crystal; space group; theory; remark; result; experiment
ZnMoO4; P-43m; DFT-HSE06; -; calculated smallest direct gap 5.33 eV; ZnMoO4 (wolframite, P2/c): band gap 3.22 eV
Sr2CdP2 (strontium cadmium phosphide); Cmc2_1, orthorhombic; HSEsol; -; E_f -1.0 eV/atom; -
NaCr2H5 (sodium chromium hydride); I4mm, tetragonal; DFT-r2SCAN; -; magnetic moment per atom 0.0 μB per atom; -
Mn8Co3Ni5; Pm-3m; DFT-r2SCAN; -; "largest site-resolved magnetic moment 3.50 μ_B; μ0M 2.23 T; unsigned degree of spin polarisation at EF 88 %; E(lowest non-FM order) − E(FM) 141 meV per magnetic atom"; -
Al3BC; R3m, rhombohedral; DFT-r2SCAN; -; "shear modulus 124 GPa; Young's modulus 291 GPa"; -
TiVCP; P-3m1, trigonal; DFT-r2SCAN; -; E_f -1.0 eV/atom; -
NiZnGe; Cmce; DFT-r2SCAN; -; magnetic moment per atom 0.0 μB per atom; -
Ba2Co2O5; P4/mmm; r2SCAN+U; -; "largest site-resolved magnetic moment 2.77 μ_B; μ0M 0.00 T; E(lowest non-FM order) − E(FM) -189 meV per magnetic atom"; -
HfNbB3 (hafnium niobium boride); Cmcm, orthorhombic; DFT-r2SCAN; -; calculated band gap 0.0 eV; -
MgSi(BO3)2; R-3, rhombohedral; DFT-HSE06; -; atomic volume 8 Å³/atom; -
BaMoO3(SeO3); P2_1/c, monoclinic; r2SCAN+rVV10; -; atomic volume 15 Å³/atom; -
RhPSe; P213; DFT-r2SCAN; without LO-TO splitting; highest optical phonon frequency at Γ 395 1/cm; -
BaAg2S2 (barium silver sulfide); P-3m1, trigonal; HSEsol; -; calculated band gap 1.9 eV; -
Ba2Sm5Sb9 (barium samarium antimonide); C2/m, monoclinic; the learned potential PET-OMat, at its own relaxed structure and not DFT's; -; "MLIP-relaxed volume 33.74 Å³/atom; MLIP formation energy (MLIP-relaxed structures) -0.909 eV/atom; energy relative to competing phases from a machine-learning potential at its own optimized geometries 91 meV per atom"; -
Cs3CuCl2F3; P-1, triclinic; DFT-r2SCAN; -; calculated smallest direct gap 1.61 eV; -
K2PtCl6-type Rb2GeCl6; -; DFT-PBE; -; atomic volume 30 Å³/atom; -